According to rev-vdW-DF2, the reaction TaH2(Cp)* → TaH(Cp)* + H* on Si-terminated TaSi2(10-12) has a r(Ta···H) of the scissile bond in the transition structure of 2.49 angstrom, a transition-state imaginary-mode wavenumber with immobile slab atoms, sign dropped of 292 1/cm, a net atomic Bader charges summed over the adsorbate in the transition state of 0.05 e and a ZPE difference between transition state and initial state of -0.06 eV.

According to rev-vdW-DF2, TaH2_ad + H_ad → TaH_ad + H2_ad on TaN(10-11) (ε phase, N-terminated) (remark: freeing the products takes more than this barrier; an earlier saddle may be higher; a reactant or product has no intact minimum) has a r(Ta···H) of the scissile bond in the transition structure of 3.07 angstrom, a length of the forming H-H bond at the TS of 0.99 angstrom, a transition-state imaginary-mode wavenumber with immobile slab atoms, sign dropped of 458 1/cm, a net atomic Bader charges summed over the adsorbate in the transition state of 0.23 e and a ZPE difference between transition state and initial state of -0.08 eV.